Calculated properties

intermetallic MnCuZnGa [Pmmm, #47] / r²SCAN / unscreened free-carrier plasma energy ħω_p 4.73 eV / lowest unscreened intraband plasma energy over electric-field directions 4.31 eV / lowest plasmon energy ħω_pl 14.95 eV / LSPR quality factor −ε′/ε″ (λ = 633 nm) 0.16 / solar-weighted absorptance of an optically thick sample 38 % / T_lum (film thickness 10 nm) 20 %
hafnium tantalum niobium carbide Hf₂TaNbC₄ [P2/m, #10] / r²SCAN / unscreened free-carrier plasma energy ħω_p 6.00 eV / lowest unscreened intraband plasma energy over electric-field directions 5.91 eV / lowest plasmon energy ħω_pl 22.35 eV / solar-weighted absorptance of an optically thick sample 46 % / T_lum (film thickness 10 nm) 55 % / width of the hyperbolic region 0.00 eV
BaPdZn3 [Cmcm] / r²SCAN / unscreened free-carrier plasma energy ħω_p 3.78 eV / lowest unscreened intraband plasma energy over electric-field directions 2.99 eV / lowest plasmon energy ħω_pl 10.20 eV / LSPR quality factor −ε′/ε″ (λ = 633 nm) 0.47 / solar-weighted absorptance of an optically thick sample 36 % / T_lum (film thickness 10 nm) 27 %
Zr₈O₂N [P3̄m1, #164] / r²SCAN / unscreened free-carrier plasma energy ħω_p 3.16 eV / lowest unscreened intraband plasma energy over electric-field directions 2.10 eV / lowest plasmon energy ħω_pl 15.72 eV / solar-weighted absorptance of an optically thick sample 44 % / T_lum (film thickness 10 nm) 23 % / width of the hyperbolic region 0.00 eV